1. tetragonal ZrTaSi2 [P4/mmm]: PET-OMat-S (machine-learned potential) formation energy from the elements -0.38 eV/atom
2. hexagonal ZrCo6Ge3Si3 [P-6m2]: DFT-LDA (remark: doubtful: it includes the strain energy of another functional's geometry) formation energy from the elements -0.60 eV/atom
3. orthorhombic MgZnF4 [Cmmm]: PET-MAD-S 1.6 (machine-learned potential) formation energy from the elements -3.24 eV/atom
4. trigonal PbZrNBi [P3m1]: GGA-PBE formation energy from the elements -0.52 eV/atom
5. cubic AuLiGa [F-43m]: MACE-MPA-0 (machine-learned potential) formation energy from the elements -0.37 eV/atom
6. trigonal Al4Sb3As [P3m1]: SCAN (remark: doubtful: it includes the strain energy of another functional's geometry) formation energy from the elements -0.28 eV/atom
7. orthorhombic PbSrSn2Se6 [Imm2]: LAK (remark: doubtful: it includes the strain energy of another functional's geometry) formation energy from the elements -0.63 eV/atom
8. FeSiO3 [C2/c], spins ferromagnetic: GGA-PBEsol formation energy from the elements -2.08 eV/atom [lab value: Fe2Si2O6 (ferrosilite, Pbca): formation enthalpy -2388.8 kJ/mol (298 K)]
9. NaAu [Fd-3m]: PET-OMat-S (machine-learned potential) formation energy from the elements -0.31 eV/atom
10. tetragonal Ni3Zn2Al [P4/mmm]: PET-OMat-S (machine-learned potential) formation energy from the elements -0.39 eV/atom
11. cubic LaScO3: DFT-LDA formation energy from the elements -3.69 eV/atom
12. tetragonal TaNbGa6 [P4/mmm]: MS2 (remark: doubtful: it includes the strain energy of another functional's geometry) formation energy from the elements -0.35 eV/atom